Simulation summary

Q: What does rev-vdW-DF2 give for Al(dmap)Cl2 adsorbed on Al-terminated θ-CuAl2(001) (dmap: 1-dimethylamino-2-propoxide)?
A: The nearest-neighbour distance from adsorbate Al to surface Al is 2.73 angstrom, the minimum bond length from adsorbed-species oxygen to surface aluminum is 1.89 angstrom, the minimum bond length from adsorbed-species chlorine to surface aluminum is 2.35 angstrom, the d_max(C-C) within the adsorbate is 1.53 angstrom, the d(Al–O) in the adsorbate is 1.91 angstrom and the d(C–O) in the adsorbate is 1.45 angstrom.

Q: What does rev-vdW-DF2 give for AlH(N(CH₃)₂)2 adsorbed on the (111) surface of Al₃Sc terminated by both Al and Sc?
A: The nearest-neighbour distance from adsorbate Al to surface Al is 2.72 angstrom, the minimum bond length from adsorbed-species aluminum to surface scandium is 2.85 angstrom, the minimum bond length from adsorbed-species nitrogen to surface aluminum is 2.08 angstrom, the minimum bond length from adsorbed-species hydrogen to surface scandium is 2.04 angstrom, the max. Al-N bond length (adsorbate) is 1.95 angstrom and the max. C-N bond length (adsorbate) is 1.48 angstrom.